Calculated properties

Within r²SCAN, In1 P1 Ru2 (space group Pmmn, orthorhombic) is found to have a mean atoms-in-molecules (AIM) basin volume for Ru of 16.4 Å3, a mean atoms-in-molecules (AIM) basin volume for In of 18.5 Å3 and a mean atoms-in-molecules (AIM) basin volume for P of 12.4 Å3.

Within r²SCAN, C1 K1 Li1 N2 (space group P2/c, monoclinic) is found to have an E<sub>f</sub> of -0.63 eV per atom.

C5 Ni1 Rh2 Sr4 (space group C2/m, monoclinic) was studied in r²SCAN (remark: metallic, and in good metals electrons carry most of the heat), where its Pugh's ductility index (B/G) equals 2.55, its longitudinal acoustic velocity equals 4.73 km s⁻¹, its transverse wave speed c<sub>T</sub> equals 2.40 km s⁻¹, its Debye sound velocity v<sub>D</sub> equals 2.69 km s⁻¹, its T<sub>Debye</sub> equals 303 K and its κ<sub>min</sub> equals 0.76 W/m·K.

Within r²SCAN, Ir2 Ni1 Zn5 (space group I4/mmm, tetragonal) is found to have an E<sub>f</sub> of -0.23 eV per atom.

Ga1 N1 O1 Zn1 (space group P1, triclinic) was studied in r²SCAN, where its Zn-3d N(E<sub>F</sub>) per eV per Zn atom equals 0.011, its Ga-4s N(E<sub>F</sub>) per eV per Ga atom equals 0.003, its Ga-4p N(E<sub>F</sub>) per eV per Ga atom equals 0.002, its O-2p N(E<sub>F</sub>) per eV per O atom equals 0.004 and its N-2p N(E<sub>F</sub>) per eV per N atom equals 0.059.

Within r²SCAN, Ho1 Tl3 (space group Pm-3m, cubic) is found to have a Ho–Tl nearest-neighbor distance of 3.33 Å.

B2 C1 Sc1 (space group Pbam, orthorhombic) was studied in r²SCAN, where its Re ε<sub>r</sub> at 633 nm wavelength equals 1.2 and its imaginary relative permittivity (2nk) at 633 nm equals 9.0.

F7 Rb2 Re1 (space group C2/c, monoclinic) was studied in HSE06, where its theoretical lowest direct bandgap equals 3.66 eV.